First-principles data

1. cubic Y2O3, F_{O}-Si_{Y} associate, charge -2, C1 symmetry: r2SCAN meta-GGA (remark: the structure may be metastable in r2SCAN) average Si–O bond length over 2 bonds to the defect Si 1.774 Å, average F–Y bond length over 2 bonds to the defect F 2.202 Å, total magnetic moment (spin contribution) 0 μ_B